Calculated properties

At the rev-vdW-DF2 level, a nanosheet of 1T-CrTe2 (2 layers) shows a density of states within about 0.2 eV of the Fermi level of 0.627 states/eV per atom, a spin polarisation near the Fermi level of 50.55 % and a largest spin moment on one atom of 2.682 μB. According to optB86b-vdW, ScHf2N3 in P-3m1 has a density of states within about 0.2 eV of the Fermi level of 0.254 states/eV per atom. At the r²SCAN level, V8Mo in #139 shows a density of states within about 0.2 eV of the Fermi level of 1.460 states/eV per atom. At the HSE06 level, TiNbMo2N4 in #187 shows a density of states within about 0.2 eV of the Fermi level of 0.294 states/eV per atom.